Formula  Symmetry  System  Method  Remark  Result
Cu₂LaSb₂  Cmme, No. 67  Bi replacing Sb (BiSb) (4-fold site), substitution level 1/12  DFT (r2SCAN)  -  density of states within about 0.4 eV of the Fermi level 0.271 states/eV per atom
Zr2VCN2  P3m1  Mo substituting for V, 1 in 4  DFT (PBEsol)  -  density of states within about 0.4 eV of the Fermi level 0.431 states/eV per atom
Sc4Ta2BC3  P1  -  MS-B86bl  -  density of states within about 0.4 eV of the Fermi level 0.431 states/eV per atom
MoW₂NbSe₈  Cm, No. 8  neutral Se vacancy (VSe) (site 7 of 8), cell size N_atoms = 24  rVV10  -  density of states within about 0.4 eV of the Fermi level 0.185 states/eV per atom
MnNi5Zn6  Immm  -  DFT (r2SCAN)  -  density of states within about 0.4 eV of the Fermi level 0.381 states/eV per atom; spin polarisation near the Fermi level -12.76 %; shear modulus (Hill average) 60.03 GPa; Young's modulus (Hill average) 159.2 GPa; largest spin moment on one atom 3.760 μB; Poisson's ratio (Hill average) 0.326
Al₅CoTa  P4/mmm, No. 123  Pd replacing Co (PdCo), substitution level 1/4  SG4  -  density of states within about 0.4 eV of the Fermi level 0.496 states/eV per atom
Si8C7Ge  Pmm2  neutral Si vacancy (site 3 of 6), 64-atom cell  OFR2  -  density of states within about 0.4 eV of the Fermi level 0.138 states/eV per atom
Al₁₂Cu₃Ag  Fmmm, No. 69  -  DFT (PBEsol)  doubtful: it relaxed to a cell whose proportions differ from the given one's by over 8%  density of states within about 0.4 eV of the Fermi level 0.291 states/eV per atom
Ag5Cu2  C2/m  neutral Cu vacancy, 35-atom cell  DFT (PBEsol)  -  density of states within about 0.4 eV of the Fermi level 0.286 states/eV per atom
Sr3AlO  Pm-3m  -  BLYP  -  density of states within about 0.4 eV of the Fermi level 0.712 states/eV per atom
RhFeCr₂N  P4/mmm, No. 123  neutral Cr vacancy (VCr), cell size N_atoms = 30  DFT (r2SCAN)  -  density of states within about 0.4 eV of the Fermi level 0.870 states/eV per atom; spin polarisation near the Fermi level 11.11 %; net spin moment of the cell 45.35 μB; largest spin moment on one atom 2.977 μB
Cu₄AuCa  F-43m, No. 216  neutral interstitial N (Nᵢ), cell size N_atoms = 24  DFT (r2SCAN)  -  density of states within about 0.4 eV of the Fermi level 0.329 states/eV per atom
Al₂Cu₉Y₃  C2/m, No. 12  -  DFT (r2SCAN)  -  density of states within about 0.4 eV of the Fermi level 0.488 states/eV per atom
Cr₇V₆  R-3m, No. 166  Mo replacing vanadium (Mo_V) (15-fold site), substitution level 1/24  r2SCAN+rVV10  -  density of states within about 0.4 eV of the Fermi level 0.967 states/eV per atom
Ir₃Mn₂CrTi₆  Cmmm, No. 65  -  DFT (r2SCAN)  -  density of states within about 0.4 eV of the Fermi level 0.543 states/eV per atom; energy of mixing from Ti6CrMn5 and Ti6CrIr5 in the Cmmm structure -106.1 meV/atom
Co₃Sc₂Si  P6₃/mmc, No. 194  In replacing Si (InSi), substitution level 1/6  rev-vdW-DF2  -  density of states within about 0.4 eV of the Fermi level 1.013 states/eV per atom